DFT results

compound, space group, case, theory, result
wurtzite GaN, P6_3mc, "complex formed by boron at the gallium position and iron at the gallium position, charge 0, C1 symmetry, local vibrational mode: the 6th highest of 7, in a phonon gap", DFT (r2SCAN), "mode kinetic energy fraction on the defect B 0.23; modal KE fraction (N neighbour, 1.67 Å from defect B) 0.17; modal KE fraction (N neighbour, 1.65 Å from defect B) 0.16; modal KE fraction (N neighbour, 1.66 Å from defect B) 0.12; modal KE fraction (N neighbour, 1.68 Å from defect B) 0.12; angle of the mode eigenvector to the crystallographic c axis at the defect's boron atom 56 °"
tetragonal GeO2, -, "complex formed by nitrogen at the oxygen position and nitrogen at the oxygen position, charge +2, C1 symmetry, local vibrational mode: the only one found about its light atoms, mainly a stretch of N-N", DFT (r2SCAN), fraction of the mode's kinetic energy on one of the two N atoms of the defect 0.53; mode kinetic energy fraction on the second of the defect's two N atoms 0.47; angle between the c axis and the displacement of one of the two N atoms in the defect 72 °